Simulation summary

Within DFT-PBEsol, a neutral Mg vacancy (site 1 of 2) in MgZn2O3 (space group R3) (24-atom cell) (remark: doubtful: the moment doesn't fit the electron count, so bands are partly filled on this k-mesh) is found to have a net spin moment of the cell of 1.782 μB and a largest spin moment on one atom of 0.210 μB.

Within RPBE, Se substituting for As in K5AuAs2 (space group P63/mmc) (1 in 8) (remark: doubtful) is found to have a net spin moment of the cell of 0.280 μB and a largest spin moment on one atom of 0.078 μB.

N substituting for O (6-fold site) in Na3In2CoO6 (space group C2/m) (16.7% N) was studied in WC, where its net spin moment of the cell equals 1 μB and its largest spin moment on one atom equals 0.568 μB.

Within DFT-PBEsol, neutral hydrogen at an interstitial site in ZrHfS2Se2 (space group P-3m1) (24-atom simulation cell) (remark: doubtful: the moment doesn't fit the electron count, so bands are partly filled on this k-mesh) is found to have a net spin moment of the cell of 0.519 μB and a largest spin moment on one atom of 0.145 μB.